Simulation summary

When an O atom (neighbours Zn at 1.93 Å (which has 4 O), Zn at 1.99 Å (4 O), In at 2.10 Å (6 O), In at 2.24 Å (6 O)) in amorphous In-Zn-O with In:Zn = 1:1 (defect-free, melt-quenched sample 4, broadened by 1 eV, energy scale aligned to the experimental peak of ZnO) is calculated with r²SCAN with a full core hole (remark: not checked against measurements; a learned potential made the glass), the maximum cross-section σ_max of the 1st of 3 O K-edge absorption peaks is 0.88 Mb, the oxygen K-edge photoabsorption cross section at peak 2 of 3 is 0.92 Mb and the O K-edge absorption cross section at the 3rd of 3 peaks is 0.73 Mb. We ran RPBE + transition-state theory with a kT/h prefactor on a Ga dangling bond (backed by two As and one O) near the interface of Al2O3 on cation-terminated In0.5Ga0.5As(001) (0.5 Å into the In0.5Ga0.5As from interface 2, the lower cation-terminated (001) face of In0.5Ga0.5As against Al2O3, total charge 0, reaction: Ga-H + H′2 → Ga-H′ + HH′) (remark: one path at one site in one model; the reactants have a lower arrangement; not checked against measurements) and found that its base-10 logarithm of the zero-point-corrected forward rate in s⁻¹ at 125 °C is 8.2 and its base-10 logarithm of the zero-point-corrected forward rate in s⁻¹ at 400 °C is 10.4. We ran LAK on r²SCAN geometries on an O atom (bonded to 2 In and 1 Ga; 3.15 Å from the defect) at an O vacancy holding one H (charge +1; as H on metal; the missing O was bonded to 1 In and 3 Zn; nearest metals Zn at 1.8 Å, Zn at 2.0 Å, In at 2.2 Å, Zn at 2.6 Å and Ga at 3.3 Å) in amorphous InGaZnO4 (a-InGaZnO4) (remark: such values missed their lab check; a learned potential made the glass) and found that its C_Q(¹⁷O) is 5.28 MHz. We ran HSE06 on r²SCAN+rVV10 geometries on a free-standing HfO2 slab (parent phase: polar orthorhombic Pca21, orientation: (011), cation layers: 8) (polar axis c, in-plane lattice relaxed, with areas as cut, with 1 × (OH⁻ added on the positive face and H⁺ added on the negative face) per 37 Å² cell) (remark: this method missed its lab check; sensitive to the arrangement of H; the k-mesh can miss a band edge) and found that its ionization energy (IE) from the bulk VBM at the face with positive polarization charge is 8.21 eV and its ionisation energy from the bulk band edge (polarisation's negative face) is 7.03 eV. We ran transition-state theory on rev-vdW-DF2//r²SCAN+rVV10 on the reaction butanal → butanal* (bound by its C and its O) on hydroxylated m-ZrO2(-111) surface (4.5 bridging OH/nm²) (1.33 nm² supercell, gas pressure 10 Pa) (remark: this method missed its lab check on sticking probabilities; includes a rearrangement of the surface; with estimated vibrations) and found that its log10[k(250 °C)/s⁻¹] for the adsorbed precursor state reacting is 11.1. When the reaction CHCHC(CHC)CHC* → CCHC(CHC)CHC* + H* on Ni(111) is calculated with r²SCAN+rVV10//rev-vdW-DF2 (remark: the same calculation in rev-vdW-DF2 missed its lab check), the transition-state energy relative to the adsorbed reactant is 0.60 eV. We ran r²SCAN+rVV10 on the 9-cation-layer α-Al2O3(10-10) slab (corundum, R-3c) in vacuum (hkl relative to a 4.8 Å × 4.8 Å × 13.0 Å cell, unpassivated) (remark: not checked against measurements; the k-mesh can miss a band edge) and found that its two-surface average ionization energy (IE) is 7.22 eV, its Eea averaged over the two sides is 2.68 eV and its calculated electronic band gap (counting any surface states) is 4.5 eV. When the solute Cu on the (110) surface of Mo in Im-3m (unreconstructed, with the step along [1-11], on the vicinal (5 4 -1) surface with terraces 11.5 Å wide, one Cu per 8.1 Å of step, with Cu as an adatom on the terrace) is calculated with PBEsol (remark: converged only to about 0.04 eV), the work function change relative to the clean surface is -0.14 eV. We ran rev-vdW-DF2 on substitutional N on the Te sublattice next to an adjacent V_Te in the same Te sublayer of unsupported monolayer 2H-MoTe2 (remark: not checked against measurements) and found that its binding energy of the complex (neutral pair from neutral constituents, positive if bound) is 0.11 eV. We ran LDA on PBEsol geometries on aluminum atoms randomly occupying copper lattice sites in CuAl in C2/m (6% of Cu sites, equivalent to 3.0 per 100 total lattice sites) and found that its Fermi-level DOS per atom is 0.24 states/(eV atom). When single Na atom on freestanding 1T-HfS2 monolayer with one S vacancy in the top S layer (relaxed adsorption geometry, approach from above) is calculated with r²SCAN+rVV10, the Bader effective charge of Na, positive for electron loss is 0.87 e, the closest Na–S distance is 2.96 Å and the closest Na–Hf distance is 3.48 Å. We ran PBE0-D3(BJ) on the gas-phase reaction Ti(N(CH3)2)2Cl2 → TiH(N(CH3)2)Cl2 + CH3NCH2 and found that its imaginary frequency of the transition state (magnitude) is 267 cm⁻¹, its breaking C-H bond distance at the TS is 2.112 Å, its breaking Ti-N bond distance at the TS is 2.24 Å and its forming Ti-H bond distance at the TS is 1.735 Å.